Calculated properties

We ran r2SCAN on Ge on Hf's site near the interface of monoclinic HfO2(001) on amorphous SiO2 (0.5 Å into the monoclinic HfO2 from interface 2, at a site bonded to 7 O, Fermi level at the VBM of monoclinic HfO2, against Ge and hcp Hf) (remark: one site in one model; not checked against measurements) and found that its ΔH_f (q = +2) is 5.45 eV, its ΔH_f (q = 0) is 6.24 eV, its ΔH_f (q = -1) is 9.91 eV and its ΔH_f (q = -2) is 12.94 eV.

When dmpd adsorbed on Ru(10-15) precovered with 13.3 O per nm² (1.35 nm² cell, dmpd: 2,4-dimethylpentadienyl) is calculated with RPBE//rev-vdW-DF2 (remark: the same calculation in rev-vdW-DF2 missed its lab check on clean surfaces; the layer rearranges into a higher form than its reference, and a lower one may exist; the search may have missed a lower arrangement of the layer), the formation energy referenced to gas-phase CH4 and H2 is 8.87 eV and the change in adsorption energy relative to the clean surface (positive = weaker binding) is 3.09 eV.

When Ni(CH3C(O)CHC(CH2)O)(acac) adsorbed on Al-terminated NiAl(100) (acac: acetylacetonate) is calculated with r²SCAN+rVV10//rev-vdW-DF2 (remark: the same calculation in rev-vdW-DF2 missed its lab check; some starts fell apart, so it may be short-lived), the formation energy w.r.t. Ni(s) + CH4(g) + H2O(g) + H2(g) is 5.42 eV.

We ran r²SCAN+rVV10//rev-vdW-DF2 on SiH3SiH2SiH2 adsorbed on Si-terminated MnP-type RhSi(011) (axes b < a < c) precovered with 8.8 Cl per nm² (slab cell with a surface area of 1.58 nm²) (remark: the same calculation in rev-vdW-DF2 missed its lab check on clean surfaces) and found that its formation energy referenced to gas-phase SiH4 and H2 is -1.82 eV and its change in adsorption energy relative to the clean surface (positive = weaker binding) is 0.21 eV.

When an extra oxygen atom in an interstitial position near the boundary between HfO2 (amorphous) and WSe2 (monolayer) (0.2 Å into the monolayer WSe2 from interface 1, bonded to 1 Hf + 1 Se at charge 0, bonded to 3 Hf at charge -2, Fermi level at the VBM of monolayer WSe2, against O2 molecules) is calculated with r²SCAN+rVV10 (remark: one site in one model; the defect moves or rebonds away from this site; not converged with the cell's size; its depth differs with its charge; not checked against measurements), the ΔH_f (q = -2) is -1.80 eV.

When oxygen interstitial in melt-quenched amorphous InGaZnO4 (3 K/ps) (at a site where it rests at charge 0 as a peroxide ion, with O bonded to Ga at 2.01 Å, In at 2.19 Å, In at 2.30 Å, and O bonded to Zn at 1.96 Å, In at 2.42 Å, Fermi level at the conduction band minimum, against ½O2) is calculated with HSE06 (remark: a learned potential made the glass; not checked against measurements, and a related check on crystals missed; a single hole may be bound too weakly; one site in one model), the charged-state formation energy (q = -1) is 0.47 eV.

When interstitial O near the interface of SiO2 on Si0.5Ge0.5(001) strained to Si (0.9 Å into the Si0.5Ge0.5 from interface 2, bonded to 1 Ge + 1 Si at charge 0, bonded to 2 Si at charge -2, Fermi level at the VBM of Si0.5Ge0.5, against O2 molecules) is calculated with HSE06 (remark: one site in one model; not checked against measurements), the ΔH_f (q = 0) is -3.15 eV.

We ran optB88-vdW//rev-vdW-DF2 on atomic H adsorbed on Rh(211) precovered with 1.7 (EtCp) per nm² (1.78 nm² cell) (remark: the same calculation in rev-vdW-DF2 missed its lab check on clean surfaces) and found that its formation energy w.r.t. H2 gas is -0.45 eV.